DFT results

| Crystal | Case | Functional | Remark | Result |
|---|---|---|---|---|
| hydroxylated monoclinic HfO2(-111), with 2.3 terminal OH and 2.3 bridging OH per nm² | reaction [C6H6N]* + HfCl4 → Cl* + [C6H6N]HfCl3 at a full inhibitor layer of aniline (bound by aniline + OH* → C6H6N* + H2O; 4.6 per nm²), 1.31 nm² cell | optB88-vdW//r²SCAN+rVV10 | not checked against measurements; a higher saddle may lie on the way; an unconfirmed saddle | TS energy relative to separated reactants 2.50 eV; activation barrier from the adsorbed state 2.96 eV |
| W(110) (clean surface) | reaction Hf(OtBu)4 → Hf(OtBu)3* + OtBu* (Hf(OtBu)4 = tetrakis(tert-butoxo)hafnium) at a full inhibitor layer of butanethiol (bound by BuSH → C4H9S* + ½ H2; 6.1 per nm²), less one molecule per cell,, A = 1.48 nm² per cell | rev-vdW-DF2//r²SCAN+rVV10 | not checked against measurements; a surface atom is drawn up, over an unknown barrier; from a constrained structure, not a true saddle; the reference layer relaxed to a lower form | TS energy relative to separated reactants 6.10 eV; activation barrier from the adsorbed state 6.97 eV; increase in TS energy caused by the inhibitor, relative to the uninhibited surface, each at its best site 8.33 eV |
| bare Cu(111) | reaction AlH3(NMe3) → AlH3* + NMe3* (AlH3(NMe3) = trihydrido(trimethylamine)aluminium) at a full inhibitor layer of butanethiol (bound by BuSH → C4H9S* + ½ H2; 6.1 per nm²), less one molecule per cell,, 1.48 nm² cell | rev-vdW-DF2//r²SCAN+rVV10 | not checked against measurements; a higher saddle may lie on the way; the top may be a constrained point on the way into the layer | TS energy relative to separated reactants 0.01 eV; increase in TS energy caused by the inhibitor, relative to the uninhibited surface, each at its best site 0.78 eV |
| a-Al2O3 (7.2 OH/nm²) | reaction O-[C5H10F3Si]* + MoO2Cl2 → O-MoO2Cl* + [C5H10F3Si]Cl at a full inhibitor layer of (dimethylamino)dimethyl(3,3,3-trifluoropropyl)silane (bound by SiMe2(C2H4CF3)(NMe2) + H* → SiC5H10F3* + C2H7N; 1.8 per nm²), less one molecule per cell,, A = 1.11 nm² per cell | r²SCAN+rVV10 | not checked against measurements; one patch of a glass that a learned potential made; the slab has a lower form | TS energy relative to separated reactants 0.13 eV; activation barrier from the adsorbed state 1.65 eV; reaction energy with the products still adsorbed, referenced to the separated reactants -1.01 eV; reaction energy between isolated reactants and isolated products -0.38 eV |
| dehydrated surface of amorphous SiO2 bearing strained, exposed Si centers and 1.4 free OH groups per square nanometer | reaction O-H* + Hf(NMe2)4 → O-Hf(NMe2)3* + HNMe2 (Hf(NMe2)4 = tetrakis(dimethylamido)hafnium) at a full inhibitor layer of aniline (bound by aniline → C6H6N* + H*; 1.4 per nm²), A = 1.45 nm² per cell | ωB97M-V//r²SCAN+rVV10 | not checked against measurements; from a constrained structure, not a true saddle; one patch of a glass that a learned potential made; the slab has a lower form | TS energy relative to separated reactants -1.11 eV; activation barrier from the adsorbed state 0.98 eV |
| bare Ru(0001) | reaction HfCp(NMe2)3 → Hf(C5H5)(NMe2)2* + NMe2* (HfCp(NMe2)3 = (cyclopentadienyl)tris(dimethylamido)hafnium) at a full inhibitor layer of benzenethiol (bound by PhSH → C6H5S* + ½ H2; 1.9 per nm²), 1.57 nm² cell | r²SCAN+rVV10 | not checked against measurements; the inhibitors move aside, over an unknown barrier | TS energy relative to separated reactants 1.25 eV; activation barrier from the adsorbed state 2.17 eV; increase in TS energy caused by the inhibitor, relative to the uninhibited surface, each at its best site 3.74 eV; reaction energy with the products still adsorbed, referenced to the separated reactants 0.06 eV |
| Mo(110)-(2×1)-O (0.5 ML, threefold hollow sites) | reaction MoO2Cl2 → MoO2Cl* + Cl* at a full inhibitor layer of butanethiol (bound by BuSH → C4H9S* + ½ H2; 5.0 per nm²), less one molecule per cell,, A = 1.82 nm² per cell | optB88-vdW//r²SCAN+rVV10 | not checked against measurements; from a constrained structure, not a true saddle; the reference layer relaxed to a lower form; the top may be a constrained point on the way into the layer | TS energy relative to separated reactants -0.28 eV; increase in TS energy caused by the inhibitor, relative to the uninhibited surface, each at its best site 1.46 eV |
| hydroxylated w-ZnO(0001) with 5.6 bridging OH nm⁻² | reaction MoF6 → MoF5* + F*, A = 1.08 nm² per cell | optB88-vdW//r²SCAN+rVV10 | r2SCAN+rVV10 missed its lab check on barriers; other bonds change too; the polar slab has an unscreened field | TS energy relative to separated reactants -2.81 eV |
| Rh(111) (clean surface) | reaction [C4H9S]* + HfCl4 → Cl* + [C4H9S]HfCl3 at a full inhibitor layer of butanethiol (bound by BuSH → C4H9S* + ½ H2; 7.0 per nm²), A = 0.99 nm² per cell | rev-vdW-DF2//r²SCAN+rVV10 | not checked against measurements; an inhibitor lifts off the surface, over an unknown barrier; from a constrained structure, not a true saddle; its electronic state is in doubt; r2SCAN+rVV10's magnetism here may be an artefact | TS energy relative to separated reactants 3.55 eV; activation barrier from the adsorbed state 3.77 eV |
| amorphous Si3N4 with 4.3 NH2 and 4.3 NH per 100 Å² of surface | reaction [C6H12BO2]* + Ru(tmm)(CO)3 → [C6H12BO2]Ru(tmm)(CO)2* + CO (Ru(tmm)(CO)3 = tricarbonyl(trimethylenemethane)ruthenium) at a full inhibitor layer of pinacolborane (bound by HBpin + H* → BC6H12O2* + H2; 1.7 per nm²), A = 1.16 nm² per cell | r²SCAN+rVV10 | not checked against measurements; its edge-sharing tetrahedra may be unusually reactive; one patch of a glass that a learned potential made; the slab has a lower form | TS energy relative to separated reactants 1.61 eV; activation barrier from the adsorbed state 2.18 eV; reaction energy with the products still adsorbed, referenced to the separated reactants 1.23 eV; reaction energy between isolated reactants and isolated products 1.24 eV |
| bare TiN(100) | reaction [C4H7O2]* + MoCl5 → Cl* + [C4H7O2]MoCl4* at a full inhibitor layer of butanoic acid (bound by nPrCOOH → C4H7O2* + ½ H2; 5.6 per nm²), 1.78 nm² cell | rev-vdW-DF2//r²SCAN+rVV10 | not checked against measurements; from a constrained structure, not a true saddle | TS energy relative to separated reactants 2.51 eV |